Simulation summary

CSi2 in #156, neutral vacancy on the carbon sublattice (site 2 of 2), 24-atom supercell by r²SCAN → mean density of states in a window of roughly ±0.4 eV centred on E_F 0.269 states/eV per atom
Ge2SiC in #160, antimony on the silicon site, substitution level 1/7 by optB88-vdW → mean density of states in a window of roughly ±0.4 eV centred on E_F 0.162 states/eV per atom
MoNiSi in #216 by GGA-PBE → mean density of states in a window of roughly ±0.4 eV centred on E_F 1.112 states/eV per atom, spin polarization near E_F 11.94 %, maximum local spin moment 0.822 Bohr magnetons
tantalum(IV) selenide, two-dimensional structure by GGA-PBE → mean density of states in a window of roughly ±0.4 eV centred on E_F 0.506 states/eV per atom
CoNi2S4 in #70 by GGA-PBEsol → mean density of states in a window of roughly ±0.4 eV centred on E_F 0.510 states/eV per atom
AuCuSn8 in C222 by GGA-PBE → mean density of states in a window of roughly ±0.4 eV centred on E_F 0.415 states/eV per atom
Zr2TaNb5N5 in #25, antimony on the niobium site (site 4 of 5), substitution level 1/10 by GGA-PBEsol → mean density of states in a window of roughly ±0.4 eV centred on E_F 0.519 states/eV per atom
tantalum(IV) carbide in #139, neutral oxygen interstitial, -1.6% biaxial strain in the (001) plane, 32-atom supercell by rSCAN → mean density of states in a window of roughly ±0.4 eV centred on E_F 0.278 states/eV per atom
cubic Laves phase NbCr2, neutral vacancy on the chromium sublattice, 24-atom supercell by GGA-PBE (remark: doubtful) → mean density of states in a window of roughly ±0.4 eV centred on E_F 1.051 states/eV per atom
Ti2CN in #166, (0001) biaxial strain ε = +1.5% (a {111} plane of the underlying cubic structure) by LDA → mean density of states in a window of roughly ±0.4 eV centred on E_F 0.315 states/eV per atom
Hf2Zr3NbN6 in P2/m, neutral N vacancy (next to 2 Hf, 2 Nb and 2 Zr), 24-atom cell by r²SCAN → mean density of states in a window of roughly ±0.4 eV centred on E_F 0.310 states/eV per atom
molybdenum monophosphide in #187, selenium on the phosphorus site, (0001)-oriented, in-plane biaxial strain of +2%, 1 of 18 sites doped by GGA-PBE → mean density of states in a window of roughly ±0.4 eV centred on E_F 0.441 states/eV per atom
LiMg2Pt in #225, neutral vacancy on the platinum sublattice, 32-atom supercell by r2SCAN+rVV10 → mean density of states in a window of roughly ±0.4 eV centred on E_F 0.337 states/eV per atom
L12 PdCu3 by WC → mean density of states in a window of roughly ±0.4 eV centred on E_F 0.376 states/eV per atom
HfNbC2 in #156, phosphorus on the carbon site, substitution level 1/18 by GGA-PBEsol → mean density of states in a window of roughly ±0.4 eV centred on E_F 0.363 states/eV per atom
NiAs-type nickel sulphide(11-20) slab, 3.4 Å thick layer by r²SCAN → mean density of states in a window of roughly ±0.4 eV centred on E_F 0.924 states/eV per atom